Computed values

Task: estimate the r²SCAN result for chalcopyrite CuTe2Tl (+2.25% shear strain between [100] and [001]).
Answer: nearest-neighbor distance averaged over all atoms 2.656 angstrom, shortest Te nearest-neighbour distance 2.571 angstrom and distance from tellurium to the furthest atom in its first coordination sphere 2.581 angstrom

Task: estimate the r²SCAN result for rhombohedral Cr3Ge2V3 [R32, rhombohedral] (+1.6% biaxial strain in the (0001) plane, other dimensions held).
Answer: nearest-neighbor distance averaged over all atoms 2.406 angstrom, shortest Cr nearest-neighbour distance 2.340 angstrom and distance from chromium to the furthest atom in its first coordination sphere 2.897 angstrom

Task: estimate the r²SCAN+rVV10 result for monoclinic CNNaO [Cm, monoclinic] (on the lattice of AgNCO).
Answer: nearest-neighbor distance averaged over all atoms 1.496 angstrom and mean radius of the first coordination shell around the sodium site 2.435 angstrom

Q: What does r²SCAN give for orthorhombic Co3Pt5 [Pmm2, orthorhombic] (on the lattice of Co3Ni5)?
A: The nearest-neighbor distance averaged over all atoms is 2.340 angstrom and the average distance from the Pt site to its 12 nearest neighbors is 2.508 angstrom.

Q: What does r²SCAN give for BaGa2Te4 [Cccm] (on the lattice of SrGa2Te4)?
A: The nearest-neighbor distance averaged over all atoms is 2.750 angstrom and the average distance from the Ba site to its 8 nearest neighbors is 3.526 angstrom.

Q: What does r²SCAN give for trigonal Ba3Nb2NiO9 [P-3m1, trigonal] (-2.25% uniaxial strain along [11-20], other dimensions held)?
A: The nearest-neighbor distance averaged over all atoms is 2.140 angstrom, the shortest Ba nearest-neighbour distance is 2.815 angstrom and the distance from barium to the furthest atom in its first coordination sphere is 2.900 angstrom.

Q: What does HSE06+D3 give for triclinic C14H14N4O4 [P-1, triclinic] (+4.5% biaxial strain in the (100) plane, other dimensions held)?
A: The nearest-neighbor distance averaged over all atoms is 1.132 angstrom, the shortest N nearest-neighbour distance is 1.246 angstrom and the distance from nitrogen to the furthest atom in its first coordination sphere is 1.421 angstrom.

Q: What does HSE06 give for BiNbO4 [C2/c] (+1.5% biaxial strain in the (010) plane, other dimensions held)?
A: The nearest-neighbor distance averaged over all atoms is 1.974 angstrom, the shortest O nearest-neighbour distance is 1.866 angstrom and the distance from oxygen to the furthest atom in its first coordination sphere is 1.920 angstrom.

Task: estimate the r²SCAN result for rhombohedral Ag3F3O3Te [R3, rhombohedral] (on the lattice of Ag3SeO3F3).
Answer: nearest-neighbor distance averaged over all atoms 2.043 angstrom and average distance from the Te site to its 3 nearest neighbors 1.841 angstrom

Q: What does GGA-PBEsol give for hexagonal AuO2Y [P6_3/mmc, hexagonal] (+1% biaxial strain in the (0001) plane, other dimensions held)?
A: The nearest-neighbor distance averaged over all atoms is 2.080 angstrom, the shortest Au nearest-neighbour distance is 2.013 angstrom and the distance from gold to the furthest atom in its first coordination sphere is 2.013 angstrom.

Task: estimate the r²SCAN result for tetragonal AlInLuZr [P4mm, tetragonal] (on the lattice of HfZrInAl).
Answer: nearest-neighbor distance averaged over all atoms 2.975 angstrom and average distance from the Lu site to its 12 nearest neighbors 3.084 angstrom

Q: What does HSE06+D3 give for C3H12AlN [R3m] (+3.6% biaxial strain in the (11-20) plane, other dimensions held)?
A: The nearest-neighbor distance averaged over all atoms is 1.234 angstrom, the shortest C nearest-neighbour distance is 1.090 angstrom and the distance from carbon to the furthest atom in its first coordination sphere is 1.094 angstrom.

Task: estimate the GGA-PBEsol result for trigonal F6HfLiRb [P312, trigonal] (on the lattice of RbLiTiF6).
Answer: nearest-neighbor distance averaged over all atoms 2.070 angstrom and average distance from the Hf site to its 6 nearest neighbors 1.987 angstrom

Task: estimate the r²SCAN result for tetragonal Ga3MnNi2 [P4/mmm, tetragonal] (on the lattice of MnNi2Al3).
Answer: nearest-neighbor distance averaged over all atoms 2.507 angstrom and mean radius of the first coordination shell around the gallium site 2.626 angstrom

Q: What does r²SCAN give for monoclinic Ni2Ti2Zn3 [C2/m, monoclinic] (on the lattice of Hf2Ni2Zn3)?
A: The nearest-neighbor distance averaged over all atoms is 2.457 angstrom and the average distance from the Ti site to its 12 nearest neighbors is 2.848 angstrom.

Task: estimate the HSE06 result for orthorhombic HgMgS5Zn3 [Imm2, orthorhombic] (on the lattice of MgHgZn3Se5).
Answer: nearest-neighbor distance averaged over all atoms 2.505 angstrom and average distance from the S site to its 4 nearest neighbors 2.532 angstrom

Task: estimate the r²SCAN result for Ta4Pt5 [I4/mmm] (on the lattice of Ta4Co5).
Answer: nearest-neighbor distance averaged over all atoms 2.639 angstrom and average distance from the Pt site to its 12 nearest neighbors 2.664 angstrom

Q: What does GGA-PBEsol give for orthorhombic Fe2Pd5 [Immm, orthorhombic] (on the lattice of Fe2Co5)?
A: The nearest-neighbor distance averaged over all atoms is 2.430 angstrom and the average distance from the Pd site to its 12 nearest neighbors is 2.474 angstrom.

Task: estimate the r²SCAN result for tetragonal Hf3O10Pb4 [I4/mmm, tetragonal] (on the lattice of Ba4Hf3O10).
Answer: nearest-neighbor distance averaged over all atoms 2.238 angstrom and mean radius of the first coordination shell around the lead site 2.919 angstrom

Task: estimate the HSE06 result for tetragonal AuInS2 [P4_2/m, tetragonal] (+1% biaxial strain in the (001) plane, other dimensions held).
Answer: nearest-neighbor distance averaged over all atoms 2.351 angstrom, shortest S nearest-neighbour distance 2.299 angstrom and distance from sulfur to the furthest atom in its first coordination sphere 2.505 angstrom

Task: estimate the GGA-PBEsol result for rhombohedral CrGeMn2S6 [R3, rhombohedral] (+4.5% uniaxial strain along [0001], other dimensions held).
Answer: nearest-neighbor distance averaged over all atoms 2.308 angstrom, shortest Ge nearest-neighbour distance 2.437 angstrom and distance from germanium to the furthest atom in its first coordination sphere 2.507 angstrom

Task: estimate the r²SCAN+D3(BJ) result for monoclinic S5Se3TaW3 [Cm, monoclinic] (+2% biaxial strain in the (100) plane, other dimensions held).
Answer: nearest-neighbor distance averaged over all atoms 2.454 angstrom, shortest S nearest-neighbour distance 2.413 angstrom and distance from sulfur to the furthest atom in its first coordination sphere 2.472 angstrom

Task: estimate the GGA-PBEsol result for monoclinic CoIr7Mn4 [C2, monoclinic] (on the lattice of Ru4CoIr7) (remark: doubtful).
Answer: nearest-neighbor distance averaged over all atoms 2.640 angstrom and average distance from the Mn site to its 12 nearest neighbors 2.672 angstrom

Q: What does GGA-PBEsol give for AlB2-type B2Cr (+1% uniaxial strain along [0001], other dimensions held)?
A: The nearest-neighbor distance averaged over all atoms is 1.902 angstrom, the shortest B nearest-neighbour distance is 1.725 angstrom and the distance from boron to the furthest atom in its first coordination sphere is 1.725 angstrom.